Simulation summary

[r2SCAN+rVV10] Ni(111) carrying one adatom, reaction Ni* + CO(g) → Ni(CO)* at the added Ni atom (originally bonded to 3 Ni), 1.30 nm² cell (remark: not checked against measurements): ligand-uptake reaction energy = -1.98 eV